BaMgZn2(101) surface (Pnma) / r2SCAN / surface energy: 0.5 J/m²
Ti3O3N2 (Cmcm) / r2SCAN+rVV10 / volume: 11 Å³ per atom
TlHfSe2 (R-3m) / G₀W₀@r2SCAN / narrowing of the bands at the Fermi level by G0W0 from r2SCAN: -1 % / occupied bandwidth by G0W0 from r2SCAN: 0.87 eV / quasiparticle weight Z at the Fermi level by G0W0 from r2SCAN: 0.689
MgBe2N2 (P-3m1) / r2SCAN+rVV10 / shear modulus: 184 GPa / Young's modulus: 423 GPa
Cu7Ag (Fm-3m) / r2SCAN, with independent particles / film's extinction coefficient k at 248 nm: 2.20 / film's refractive index n at 248 nm: 1.46
BaGa2Se4 (Cccm) / r2SCAN+rVV10 / density: 4.91 g/cm³ / energy above competing phases: -29 meV/atom / cohesive energy: 4.00 eV/atom [measured: density = 4.78 g/cm³ (SrAl2Se4 type, directly measured density)]
LiCd2InS4 (Cm) / a model fitted to full electron-phonon transport (PBEsol, on bands fitted to HSE06's) / peak power factor with electrons: 3.4 μW/(cm K²)
monoclinic Cr3Te4(20-1) surface / r2SCAN / surface energy: 0.3 J/m²